First-principles data

compound & space group & system & functional & result \\
\hline
Sc$_4$Ge$_2$Sb & I$\bar{4}$2d & Al replacing Ge (Al$_\text{Ge}$), 1 in every 8 substituted & LDA & density of states within about 0.4 eV of the Fermi level 0.757 states/eV per atom \\
Hf$_2$Zr$_2$Al$_3$ & P6/mmm & - & HSE & density of states within about 0.4 eV of the Fermi level 0.408 states/eV per atom \\
ZnNiGaO$_4$ & Imma & Au replacing Zn (Au$_\text{Zn}$), 1 in every 4 substituted & GGA-PBEsol & density of states within about 0.4 eV of the Fermi level 0.303 states/eV per atom; spin polarisation near the Fermi level 53.21 %; net spin moment of the cell 2.915 μB; largest spin moment on one atom 0.660 μB \\
NbPd$_4$ & I4/m & neutral Nb vacancy (V$_\text{Nb}$), 40-atom host supercell & HSE12s & density of states within about 0.4 eV of the Fermi level 0.533 states/eV per atom \\